First-principles data

Calculations on a Ga atom (bonded to 4 O at 1.82 to 1.88 Å) (the lower in coupling of 2 such) in amorphous InGaO_x (In/Ga = 1/1) (non-defective cell, melt-quench realization 3) with HSE06 on r²SCAN geometries (remark: such values missed their lab check; a learned potential made the glass) yield a nuclear quadrupole coupling constant C_Q of ⁷¹Ga of -9.9 MHz.
With LAK on r²SCAN geometries, we obtain for a Ga atom (bonded to 4 O at 1.83 to 1.87 Å) in InGaZnO4 (amorphous, low density, 4.75 g/cm³) (non-defective cell, melt-quench realization 3) (remark: such values missed their lab check; a learned potential made the glass) a nuclear quadrupole coupling constant C_Q of ⁷¹Ga of -11.2 MHz.
Calculations on a Ga atom (bonded to 5 O; to 4 O without the defect; 2.51 Å from the defect) at interstitial H (charge -1; as a hydroxyl; nearest metals Ga at 2.5 Å, Ga at 2.5 Å, Ga at 2.6 Å, Ga at 2.7 Å and Ga at 2.7 Å) in glassy Ga2O3 with LAK on r²SCAN geometries (remark: such values missed their lab check; a learned potential made the glass; metals trap two of the electrons, and in HSE06 such forms are almost never as stable as charge +1; includes a lasting rearrangement of the glass) yield a nuclear quadrupole coupling constant C_Q of ⁷¹Ga of -15.4 MHz.
With LAK on r²SCAN geometries, we obtain for a Ga atom (bonded to 4 O; 2.70 Å from the defect) at interstitial H (charge +1; as a hydroxyl; nearest metals Ga at 2.4 Å, Ga at 2.7 Å, In at 2.8 Å, Ga at 3.1 Å and Ga at 3.4 Å) in amorphous indium gallium zinc oxide with an atomic ratio of In:Ga:Zn = 3:2:1 (remark: such values missed their lab check; a learned potential made the glass) a nuclear quadrupole coupling constant C_Q of ⁷¹Ga of -14.9 MHz.
With r2SCAN, we obtain for a Ga atom (bonded to 5 O; to 4 O without the defect; 3.78 Å from the defect) at interstitial H (charge -1; as H on metal; nearest metals Zn at 1.7 Å, Zn at 1.7 Å, Zn at 2.4 Å, Zn at 3.1 Å and In at 3.1 Å) in amorphous indium gallium zinc oxide with an atomic ratio of In:Ga:Zn = 1:3:2 (remark: such values missed their lab check; a learned potential made the glass; usually not the lowest form at this charge) a nuclear quadrupole coupling constant C_Q of ⁷¹Ga of 9.6 MHz and a quadrupole asymmetry parameter η of 0.89.
With HSE06 on r²SCAN geometries, we obtain for a Ga atom (bonded to 5 O at 1.84 to 2.23 Å) in amorphous indium gallium zinc oxide with an atomic ratio of In:Ga:Zn = 2:1:1 (non-defective cell, melt-quench realization 1) (remark: such values missed their lab check; a learned potential made the glass; the sign means little, as η is near 1) a nuclear quadrupole coupling constant C_Q of ⁷¹Ga of -26.8 MHz.
Calculations on a Ga atom (bonded to 4 O at 1.81 to 1.85 Å) in amorphous Ga-Zn oxide (Ga:Zn = 5:1) (defect-free, quenched sample 1) with r2SCAN (remark: such values missed their lab check; a learned potential made the glass) yield a nuclear quadrupole coupling constant C_Q of ⁷¹Ga of -9.7 MHz and a quadrupole asymmetry parameter η of 0.48.
Calculations on a Ga atom (bonded to 4 O; 3.49 Å from the defect) at interstitial H (charge +1; as a hydroxyl; nearest metals Ga at 2.3 Å, Ga at 2.5 Å, Ga at 2.6 Å, In at 2.7 Å and In at 3.5 Å) in amorphous indium gallium zinc oxide with an atomic ratio of In:Ga:Zn = 2:2:1 with HSE06 on r²SCAN geometries (remark: such values missed their lab check; a learned potential made the glass; includes a lasting rearrangement of the glass) yield a nuclear quadrupole coupling constant C_Q of ⁷¹Ga of 20.1 MHz.
Calculations on a Ga atom (bonded to 5 O; to 6 O without the defect; 2.40 Å from the defect) at an O vacancy holding one H (charge -1; as H on metal; the missing O was bonded to 1 In and 3 Ga; nearest metals In at 2.0 Å, Ga at 2.1 Å, Ga at 2.2 Å, Ga at 2.4 Å and Ga at 3.2 Å) in amorphous InGaO_x (In/Ga = 1/2) with HSE06 on r²SCAN geometries (remark: such values missed their lab check; a learned potential made the glass; metals trap two of the electrons, and in HSE06 such forms are almost never as stable as charge +1) yield a nuclear quadrupole coupling constant C_Q of ⁷¹Ga of -27.0 MHz.
Calculations on a Ga atom (bonded to 4 O at 1.81 to 1.85 Å) in amorphous indium gallium zinc oxide with an atomic ratio of In:Ga:Zn = 5:1:3 (non-defective cell, melt-quench realization 1) with r2SCAN (remark: such values missed their lab check; a learned potential made the glass) yield a nuclear quadrupole coupling constant C_Q of ⁷¹Ga of -12.9 MHz and a quadrupole asymmetry parameter η of 0.26.
With HSE06 on r²SCAN geometries, we obtain for a Ga atom (bonded to 4 O at 1.83 to 1.86 Å) in amorphous In-Ga-Zn oxide (In:Ga:Zn = 1:2:1) (defect-free, quenched sample 3) (remark: such values missed their lab check; a learned potential made the glass) a nuclear quadrupole coupling constant C_Q of ⁷¹Ga of 10.5 MHz.
With HSE06 on r²SCAN geometries, we obtain for a Ga atom (bonded to 4 O; 3.23 Å from the defect) at interstitial H (charge +1; as a hydroxyl; nearest metals Zn at 2.5 Å, Zn at 2.5 Å, Zn at 2.6 Å, Zn at 2.7 Å and Ga at 3.2 Å) in amorphous indium gallium zinc oxide with an atomic ratio of In:Ga:Zn = 1:1:4 (remark: such values missed their lab check; a learned potential made the glass) a nuclear quadrupole coupling constant C_Q of ⁷¹Ga of 5.9 MHz.
With r2SCAN, we obtain for a Ga atom (bonded to 4 O; 3.02 Å from the defect) at an O vacancy (charge +2; the missing O was bonded to 1 In and 3 Zn; nearest metals Zn at 2.2 Å, In at 2.4 Å, Zn at 2.8 Å, Ga at 3.0 Å and Zn at 3.0 Å) in amorphous indium gallium zinc oxide with an atomic ratio of In:Ga:Zn = 1:3:6 (remark: such values missed their lab check; a learned potential made the glass; the sign means little, as η is near 1) a nuclear quadrupole coupling constant C_Q of ⁷¹Ga of -9.1 MHz and a quadrupole asymmetry parameter η of 0.92.
Calculations on a Ga atom (bonded to 4 O; to 5 O without the defect; 2.53 Å from the defect) at an O vacancy (charge 0; the missing O was bonded to 2 In and 2 Ga; nearest metals In at 2.0 Å, In at 2.0 Å, Ga at 2.1 Å, Ga at 2.5 Å and Ga at 3.1 Å) in amorphous In-Ga oxide (In:Ga = 1:5) with r2SCAN (remark: such values missed their lab check; a learned potential made the glass) yield a nuclear quadrupole coupling constant C_Q of ⁷¹Ga of 24.9 MHz and a quadrupole asymmetry parameter η of 0.39.
Calculations on a Ga atom (with a share of the trapped electrons; neighbours O at 1.91, 1.91 and 2.02 Å; nearest metal In at 2.86 Å; 1.4 Å from the defect) at an O vacancy (charge 0; the missing O was bonded to 1 In, 1 Ga and 1 Zn; nearest metals Ga at 1.4 Å, In at 1.8 Å, Zn at 2.4 Å, Zn at 3.2 Å and Zn at 3.3 Å) in amorphous indium gallium zinc oxide with an atomic ratio of In:Ga:Zn = 1:1:2 with HSE06 on r²SCAN geometries (remark: such values missed their lab check; a learned potential made the glass) yield a nuclear quadrupole coupling constant C_Q of ⁷¹Ga of -23.3 MHz and a quadrupole asymmetry parameter η of 0.73.
Calculations on a Ga atom (bonded to 5 O at 1.83 to 2.13 Å) in amorphous indium gallium zinc oxide with an atomic ratio of In:Ga:Zn = 4:1:1 (non-defective cell, melt-quench realization 2) with HSE06 on r²SCAN geometries (remark: such values missed their lab check; a learned potential made the glass) yield a nuclear quadrupole coupling constant C_Q of ⁷¹Ga of -26.1 MHz.
Calculations on a Ga atom (bonded to 4 O; 3.40 Å from the defect) at an O vacancy (charge 0; the missing O was bonded to 4 In; nearest metals In at 1.7 Å, In at 2.1 Å, In at 2.2 Å, In at 2.4 Å and Ga at 3.4 Å) in amorphous indium gallium zinc oxide with an atomic ratio of In:Ga:Zn = 3:1:2 with r2SCAN (remark: such values missed their lab check; a learned potential made the glass; includes a lasting rearrangement of the glass; the sign means little, as η is near 1) yield a nuclear quadrupole coupling constant C_Q of ⁷¹Ga of 15.7 MHz and a quadrupole asymmetry parameter η of 0.91.
With HSE06 on r²SCAN geometries, we obtain for a Ga atom (neighbours O at 1.80, 1.82 and 1.87 Å; H at 1.69 Å; nearest metal Zn at 3.08 Å; 1.69 Å from the defect) at an O vacancy holding two H (charge +2; as one H on metal and a hydroxyl; the missing O was bonded to 2 Ga and 1 Zn; nearest metals Ga at 1.8 Å, Ga at 1.9 Å, Zn at 2.3 Å, Zn at 2.7 Å and Zn at 3.6 Å) in amorphous Ga-Zn oxide (Ga:Zn = 1:2) (remark: such values missed their lab check; a learned potential made the glass) a nuclear quadrupole coupling constant C_Q of ⁷¹Ga of 20.6 MHz and a quadrupole asymmetry parameter η of 0.63.
Calculations on a Ga atom (bonded to 5 O; 2.67 Å from the defect) at interstitial H (charge +1; as a hydroxyl; nearest metals In at 2.4 Å, Ga at 2.7 Å, In at 2.7 Å, In at 2.8 Å and In at 2.9 Å) in amorphous InGaO_x (In/Ga = 3/1) with HSE06 on r²SCAN geometries (remark: such values missed their lab check; a learned potential made the glass; the sign means little, as η is near 1) yield a nuclear quadrupole coupling constant C_Q of ⁷¹Ga of -8.2 MHz.
Calculations on a Ga atom (bonded to 4 O at 1.81 to 1.86 Å) in amorphous Ga-Zn oxide (Ga:Zn = 1:5) (defect-free, quenched sample 2) with r2SCAN (remark: such values missed their lab check; a learned potential made the glass) yield a nuclear quadrupole coupling constant C_Q of ⁷¹Ga of -12.2 MHz and a quadrupole asymmetry parameter η of 0.35.
With LAK on r²SCAN geometries, we obtain for a Ga atom (with a share of the trapped electrons; neighbours O at 1.82, 1.90 and 1.90 Å; nearest metal Ga at 2.36 Å; 1.72 Å from the defect) at an O vacancy (charge 0; the missing O was bonded to 3 Ga; nearest metals Ga at 1.5 Å, Ga at 1.7 Å, Ga at 2.7 Å, Zn at 3.1 Å and Zn at 3.2 Å) in amorphous GaZnO_x (Ga/Zn = 1/1) (remark: such values missed their lab check; a learned potential made the glass) a nuclear quadrupole coupling constant C_Q of ⁷¹Ga of -19.6 MHz and a quadrupole asymmetry parameter η of 0.03.
With LAK on r²SCAN geometries, we obtain for a Ga atom (bonded to 5 O at 1.83 to 2.27 Å) in amorphous In-Ga-Zn oxide (In:Ga:Zn = 3:1:1) (defect-free, quenched sample 1) (remark: such values missed their lab check; a learned potential made the glass) a nuclear quadrupole coupling constant C_Q of ⁷¹Ga of 24.8 MHz.
Calculations on a Ga atom (bonded to 4 O at 1.81 to 1.92 Å) (the lower in coupling of 2 such) in amorphous indium gallium zinc oxide with an atomic ratio of In:Ga:Zn = 4:2:3 (non-defective cell, melt-quench realization 4) with HSE06 on r²SCAN geometries (remark: such values missed their lab check; a learned potential made the glass) yield a nuclear quadrupole coupling constant C_Q of ⁷¹Ga of 19.4 MHz.